Formula & System & Method & Remark & Result \\
\hline
CoCl2(10-14) & ligand transfer Cl* + Al(CH3)3 → CH3* + AlCl(CH3)2, which hands CH3 to a top Co atom (originally bonded to 5 Cl), 1.49 nm² cell & r²SCAN+rVV10 & this method missed its lab check on barriers; a higher saddle may lie on the way; a lower path may exist & activation barrier relative to the adsorbed state 0.91 eV; E$_{TS}$ relative to the separated reactants -0.17 eV; effective activation energy E$_{a}$,eff (largest uphill climb from any state to a later one, desorption included) 1.71 eV \\
clean GaN(0001)-(2×2) with Ga adatoms & reaction B(C2H5)3(g) → B(C2H5)2* + C2H5* (dissociative adsorption; B(C2H5)2 goes to the Ga adatom and C2H5 to the Ga rest atom) at an adatom and the nearest rest atom (bare Ga and bare Ga), surface supercell of 1.05 nm² & ωB97M-V//r²SCAN+rVV10 & r2SCAN+rVV10 missed its lab check on barriers & activation barrier relative to the adsorbed state 0.78 eV; TS energy vs. separated reactants -0.25 eV; barrier for the reverse reaction 0.51 eV; energetic span δE, max(E$_{j}$ − E$_{i}$) with state j after state i 0.78 eV \\
glassy ZnSnO$_{3}$ & reaction Zn-O + H2O → Zn-OH + H-O of one molecule with one Zn-O bond, at the bond with the lowest TS energy found & r²SCAN on r²SCAN+rVV10 geometries & barely checked against measurements; a learned potential made the glass; probably about 0.2 eV too low, to judge by coupled cluster on molecules; the search is unsure in glasses with a metal & reaction barrier measured from the molecule's most stable state beside the bond 0.47 eV \\
β-Si$_{3}$N$_{4}$(0001) with NH$_{2}$ and NH coverages of 6.0 and 6.0 nm⁻² & etch step (*N)2(*NH)ZrF + HF(g) + H2O(g) → (*N)2ZrF2···*NH2 + H2O(g) (HF adding across the Zr-N back bond (to *NH), with H2O as the proton's relay; Zr in place of the reacting Si atom; the site also has a dative bond to *NH), in-plane cell area of 1.50 nm² & HSE06-D3(BJ)//r²SCAN+rVV10 & r2SCAN+rVV10 missed its lab check on barriers; a proton is already shared or passed in the adsorbed state & activation barrier relative to the adsorbed reactants 0.57 eV \\
hydroxyl-terminated β-Ga$_{2}$O$_{3}$(010), 5.8 terminal OH and 5.8 bridging OH per nm² & reaction OH* + tBuOH → OtBu* + H2O (surface group's replacement), surface supercell of 1.37 nm² & RPBE//r²SCAN+rVV10 & not checked against measurements; the barrier may be largely the molecule's release from another site & activation barrier relative to the adsorbed state 0.71 eV; TS energy vs. separated reactants 0.99 eV; reverse reaction barrier relative to the adsorbed product state 0.63 eV; maximum uphill energy along the full pathway through desorption, from any state to any later one 0.99 eV \\
bare Rh(111) & reaction Et* → CH2=CH2* + H* (ligand's decomposition on a metal; following C2H6 → Et* + H), 0.99 nm² cell & r²SCAN+rVV10 & r2SCAN+rVV10's magnetism here may be an artefact & forward reaction barrier, E$_{a}$,fwd 0.38 eV; barrier for the reverse reaction 0.67 eV \\
α-quartz SiO$_{2}$(10$\bar{1}$0) terminated by vicinal silanols at 7.6 per nm² & reaction O-H* + AlMe3 → O-AlMe2* + CH4 (first ligand exchange), surface supercell of 1.31 nm² & r²SCAN+rVV10 & this method missed its lab check on barriers & activation barrier relative to the adsorbed state 0.43 eV; TS energy vs. separated reactants -0.72 eV; reverse reaction barrier relative to the adsorbed product state 2.25 eV \\
H-terminated (111) face of diamond & reaction SiH3(g) + H* → SiH4(g) (abstraction by a radical) at a surface C atom, surface supercell of 0.88 nm² & HSE06-D3(BJ)//r²SCAN+rVV10 with a ωB97M-V cluster correction & r2SCAN+rVV10 missed its lab check on barriers & activation barrier relative to the adsorbed state 0.73 eV; TS energy vs. separated reactants 0.53 eV; reverse reaction barrier relative to the adsorbed product state 0.25 eV; maximum uphill energy along the full pathway through desorption, from any state to any later one 0.73 eV \\
clean alpha-Al$_{2}$O$_{3}$ (1$\bar{1}$02) & etch step SF4(g) → F (on 1 Al) + SF3 (on 1 O) (SF4 breaking its S-F bond), in-plane cell area of 1.22 nm² & r²SCAN+rVV10 & not checked against measurements; no saddle was found & activation energy E$_{a}$ referenced to the path's starting point 0.00 eV \\
β-ZrF$_{4}$(100) slab & ligand transfer F* + Zn(CH3)2 → CH3* + ZnF(CH3), which hands CH3 to a top Zr atom (originally bonded to 6 F), cell area 1.54 nm² & ωB97M-V//r²SCAN+rVV10 & r2SCAN+rVV10 missed its lab check on barriers; the saddle covers only part of the step; the saddle may be that of another motion & activation barrier relative to the adsorbed state 0.10 eV; E$_{TS}$ relative to the separated reactants -0.51 eV; activation energy of the reverse reaction, measured from the adsorbed products 0.17 eV; effective activation energy E$_{a}$,eff (largest uphill climb from any state to a later one, desorption included) 1.93 eV \\
bare (110) surface of GaAs & etch step *GaBr + Br2(g) → *GaBr-Br + Br (on 1 As), where Br is shared with Ga (Br2 splitting its Br-Br bond; once the site has reacted with 1 Br2), in-plane cell area of 1.35 nm² & RPBE//r²SCAN+rVV10 & not checked against measurements; a barrierless path may exist; a higher saddle may lie on the way; a lower path may exist; the molecule first splits at other atoms; the saddle covers only a later part of the step & activation energy E$_{a}$ referenced to the path's starting point 0.72 eV; E$_{TS}$ (relative to separated reactants) -0.57 eV \\
Si(111) surface with each topmost Si atom capped by a single OH & etch step (*Si)3Si(OH) + HBr(g) → (*Si)3SiBr + H2O(g) (HBr replacing OH), in-plane cell area of 1.15 nm² & HSE06-D3(BJ)//r²SCAN+rVV10 with a CCSD(T) cluster correction & r2SCAN+rVV10 missed its lab check on barriers; a higher saddle may lie on the way; the saddle covers only a later part of the step & activation barrier relative to the adsorbed reactants 0.59 eV \\
H-covered 4H-SiC(11-20) & reaction SiH4(g) + H* → SiH3* + H2(g) (exchange with a surface group; the molecule's Si atom gives one of its own H atoms to the leaving group, and takes the surface's) at a surface Si atom, 1.07 nm² cell & rev-vdW-DF2//r²SCAN+rVV10 & not checked against measurements; the saddle covers only part of the step & energy barrier relative to the adsorbed reactants 2.23 eV; energy of the transition state with respect to the infinitely separated reactants 2.03 eV; reverse barrier height measured from the adsorbed product state 1.94 eV; maximum rise in energy from any state to a later one on the full reaction and desorption profile 2.23 eV \\
glassy Y$_{2}$Si$_{2}$O$_{7}$ & reaction Si-O + NH3 → Si-NH2 + H-O of one molecule with one Si-O bond, site-averaged over 3 representative bonds & PBE0-D3(BJ) on r²SCAN+rVV10 geometries & barely checked against measurements; a learned potential made the glass; probably about 0.2 eV too low, to judge by coupled cluster on molecules; the search is unsure in glasses with a metal; at some sites a higher saddle may lie on the way; at some sites it includes the molecule's move from another atom, where it may react more easily; at some sites the H passes by way of another atom & reaction barrier measured from the molecule's most stable state beside the bond 1.09 eV \\
(100)-oriented Si$_{0.5}$Ge$_{0.5}$ with a 2×1 surface whose dimer atoms each carry one H & etch step H2O2(g) → H2O (near the surface, with no covalent bond to it) + O (on the site's neighbour Si and a further Ge), with the surface's Si-Ge parted (the first reaction of H2O2 near the Si-Si back bond of (*Ge)(*GeH)(*Si)SiH), near the site: one Si that starts bonded to Si at 2.36, Si at 2.36, Si at 2.39 and Ge at 2.41 Å, 1.22 nm² cell & RPBE//r²SCAN+rVV10 & r2SCAN+rVV10 missed its lab check on barriers; another bond may react more easily; one random arrangement of the alloy & activation barrier relative to the adsorbed reactants 0.81 eV; E$_{TS}$ (relative to separated reactants) 0.96 eV; reverse activation barrier 4.24 eV; overall barrier height (largest energy of any state relative to any preceding state) 0.96 eV \\
fivefold-coordinated site on GaF$_{3}$(01$\bar{1}$2) & ligand transfer F* + AlCl3 → Cl* + AlFCl2, which hands Cl to a top Ga atom (originally bonded to 5 F), cell area 2.01 nm² & rev-vdW-DF2//r²SCAN+rVV10 & r2SCAN+rVV10 missed its lab check on barriers; no saddle was found; the ligand ends on another atom & activation barrier relative to the adsorbed state 1.57 eV \\
hydroxylated anatase TiO2(001), with 4.7 terminal OH per nm² & reaction O-Ti(OiPr)3* → O-TiH(OiPr)2* + Me2C=O (β-hydride elimination; following O-H* + Ti(OiPr)4 → O-Ti(OiPr)3* + iPrOH; the grafted Ti is bonded to one O and one OH of the surface), 1.28 nm² cell & rev-vdW-DF2//r²SCAN+rVV10 & not checked against measurements; the saddle may be that of another motion & forward reaction barrier, E$_{a}$,fwd 2.18 eV; reverse reaction barrier relative to the adsorbed product state 0.24 eV \\
clean InN(0001)-(2×2) with In adatoms & reaction C3H8(g) → CH(CH3)2* + H* (dissociative adsorption; CH(CH3)2 goes to the In adatom and H to the In rest atom) at an adatom and the nearest rest atom (bare In and bare In), surface supercell of 1.30 nm² & r²SCAN+rVV10 & this method missed its lab check on barriers; its electronic state is in doubt; the path was followed in a higher electronic state; the surface has already gained unpaired spins & activation barrier relative to the adsorbed state 1.79 eV; energetic span δE, max(E$_{j}$ − E$_{i}$) with state j after state i 1.79 eV \\
hydroxylated monoclinic-phase HfO$_{2}$ ($\bar{1}$11), OH site density 2.3 per nm² terminal plus 2.3 per nm² bridging & reaction O-Ta(NMe2)4* + H2O → O-Ta(NMe2)3(OH)* + HNMe2 (co-reactant's ligand exchange; following O-H* + Ta(NMe2)5 → O-Ta(NMe2)4* + HNMe2; the grafted Ta is bonded to one O and one OH of the surface), surface supercell of 1.31 nm² & rev-vdW-DF2//r²SCAN+rVV10 & r2SCAN+rVV10 missed its lab check on barriers; a barrierless path may exist; the barrier may be largely the molecule's release from another site & activation barrier relative to the adsorbed state 1.26 eV; TS energy vs. separated reactants 0.35 eV; reverse reaction barrier relative to the adsorbed product state 0.56 eV \\
clean AlSb (110) facet & reaction AsH2C(CH3)3(g) → AsHC(CH3)3* + H* (dissociative adsorption; AsHC(CH3)3 goes to the Al atom and H to the Sb atom) at two bonded surface atoms (bare Al and bare Sb), surface supercell of 1.61 nm² & rev-vdW-DF2//r²SCAN+rVV10 & r2SCAN+rVV10 missed its lab check on barriers & activation barrier relative to the adsorbed state 1.18 eV; TS energy vs. separated reactants 0.21 eV; barrier for the reverse reaction 0.69 eV \\
amorphous HfF4 & ligand transfer F* + B(CH3)3 → CH3* + BF(CH3)2, which hands CH3 to a top Hf atom (originally bonded to 6 F), 1.39 nm² cell & rev-vdW-DF2//r²SCAN+rVV10 & r2SCAN+rVV10 missed its lab check on barriers; a lower path may exist; one site of one small amorphous model & activation barrier relative to the adsorbed state 0.73 eV; E$_{TS}$ relative to the separated reactants 0.36 eV; activation energy of the reverse reaction, measured from the adsorbed products 0.09 eV; effective activation energy E$_{a}$,eff (largest uphill climb from any state to a later one, desorption included) 1.14 eV \\
otherwise adsorbate-free In$_{0.25}$Ga$_{0.75}$N(10$\bar{1}$0) surface & reaction NH3(g) + CH3* → NH2* + CH4(g) (exchange with a surface group; the molecule's H atom bonds to the surface group's C atom, and the rest of the molecule stays on the surface) at a surface Ga atom, H* on an N next to the site, 1.39 nm² cell & HSE06-D3(BJ)//r²SCAN+rVV10 & not checked against measurements; a higher saddle may lie on the way; one random arrangement of the alloy; the barrier may be largely the molecule's release from another site; the saddle covers only a later part of the step & activation barrier relative to the adsorbed state 1.60 eV; TS energy vs. separated reactants 0.03 eV \\
bare rutile SnO2(110) & etch step CH2F2(g) → CH2F (on 1 O and 1 Sn) + F (on 1 Sn) (CH2F2 breaking its C-F bond), 1.29 nm² cell & rev-vdW-DF2//r²SCAN+rVV10 & not checked against measurements; sensitive to the slab's thickness & activation barrier relative to the adsorbed reactants 1.04 eV; E$_{TS}$ (relative to separated reactants) 0.32 eV; reverse activation barrier 2.36 eV \\
slab of Ge(110) whose top-layer atoms are each capped with one F & etch step (*Ge)GeF3 + *Ge-F → *Ge + *Ge + GeF4(g) (GeF4 leaving, with a neighbour's F; once the site has reacted with 2 F2), in-plane cell area of 1.36 nm² & r²SCAN+rVV10 & this method missed its lab check on barriers & kinetic barrier 1.10 eV \\
otherwise bare GaN(10$\bar{1}$0) surface with one Sc in the nearest same-type top site not bonded to the site & reaction NH3(g) + CH3* → NH2* + CH4(g) (exchange with a surface group; the molecule's H atom bonds to the surface group's C atom, and the rest of the molecule stays on the surface) at a surface Ga atom, H* on an N next to the site, 1.32 nm² cell & rev-vdW-DF2//r²SCAN+rVV10 & not checked against measurements; the barrier may be largely the molecule's release from another site & activation barrier relative to the adsorbed state 1.54 eV; TS energy vs. separated reactants 0.09 eV; reverse reaction barrier relative to the adsorbed product state 1.49 eV \\
wurtzite ZnO(0001) surface bearing 5.6 bridging OH groups per nm² & etch step *Zn + *OH + HF(g) + H2O(g) → *Zn-F + H2O(g) + H2O(g) (HF turning OH into H2O, with H2O as the proton's relay), in-plane cell area of 1.08 nm² & r²SCAN+rVV10 & not checked against measurements; a higher saddle may lie on the way; other bonds change too; the polar slab has an unscreened field; the saddle covers only a later part of the step & activation energy E$_{a}$ referenced to the path's starting point 0.32 eV; E$_{TS}$ (relative to separated reactants) -2.43 eV \\
glassy Nb$_{2}$O$_{5}$ & reaction Nb-O + CH3OH → Nb-OCH3 + H-O of one molecule with one Nb-O bond, at the bond with the lowest TS energy found & r²SCAN on r²SCAN+rVV10 geometries & barely checked against measurements; a learned potential made the glass; probably about 0.2 eV too low, to judge by coupled cluster on molecules; the search is unsure in glasses with a metal; the attacked bond doesn't fully break & reaction barrier measured from the molecule's most stable state beside the bond 0.28 eV \\
bare In0.5Ga0.5As(110) & etch step *InCl2 + Cl2(g) → *InCl2-Cl + Cl (on 1 As and 1 In), where Cl is shared with In (Cl2 splitting its Cl-Cl bond; once the site has reacted with 2 Cl2), 1.46 nm² cell & RPBE//r²SCAN+rVV10 & not checked against measurements; a barrierless path may exist; a lower path may exist; a surface atom is also pulled from its site; the alloy is an ordered stand-in; the saddle may be that of another motion & activation energy barrier, intermediate as reference 0.34 eV; E$_{TS}$ relative to the separated reactants 0.25 eV; highest overall barrier between any state and a later state on the energy profile 0.34 eV \\
Ge(001)-2x1:H & reaction GeCl2(g) + H* → GeHCl2* (insertion in a surface bond) at a surface Sn atom next to Ge, surface supercell of 2.56 nm² & r²SCAN+rVV10 & not checked against measurements & activation barrier relative to the adsorbed state 0.98 eV; TS energy vs. separated reactants 0.15 eV; barrier for the reverse reaction 1.48 eV; energetic span δE, max(E$_{j}$ − E$_{i}$) with state j after state i 0.98 eV \\
glassy HfAl$_{2}$O$_{5}$ & reaction Hf-O + NH3 → Hf-NH2 + H-O of one molecule with one Hf-O bond, scissile bond of 1.96 Å chosen to give a low-energy product, attacked Hf center 6-fold coordinated by O, departing O 2-fold by Hf with a bond angle of 139° & r²SCAN+rVV10 & barely checked against measurements; a learned potential made the glass; other bonds change too; probably about 0.2 eV too low, to judge by coupled cluster on molecules; the search is unsure in glasses with a metal; includes the molecule's move from another atom, where it may react more easily; leaves out any barrier to the bond's final parting & reaction barrier measured from the molecule's most stable state beside the bond 1.02 eV \\
amorphous Si$_{2}$N$_{2}$O surface bearing 1.7 NH$_{2}$ groups, 3.4 OH groups and 3.4 NH groups per square nanometer & etch step (*NH)2(*O)Si(OH) + HF(g) + HF(g) → (*NH)(*O)SiF(OH) + *NH2 + HF(g) (HF breaking the Si-N back bond, with a second HF as the proton's relay), at the silicon atom that originally has 1.62 and 1.66 Å Si-O bonds and 1.70 and 1.73 Å Si-N bonds, losing the 1.73 Å bond, 1.18 nm² per cell & HSE06-D3(BJ)//r²SCAN+rVV10 & r2SCAN+rVV10 missed its lab check on barriers; a higher saddle may lie on the way; its edge-sharing tetrahedra may be unusually reactive; one patch of a glass that a learned potential made; one site of one small amorphous model; the surface is metastable, as it has a lower form & activation barrier relative to the adsorbed reactants 0.84 eV; E$_{TS}$ (relative to separated reactants) -0.76 eV; activation energy of the reverse reaction starting from the adsorbed products 0.83 eV \\
clean (110) surface of W & reaction NMe2* → MeN=CH2* + H* (ligand's decomposition on a metal; following HNMe2 → NMe2* + H), surface supercell of 1.13 nm² & rev-vdW-DF2//r²SCAN+rVV10 & - & forward reaction barrier, E$_{a}$,fwd 0.50 eV; barrier for the reverse reaction 1.30 eV \\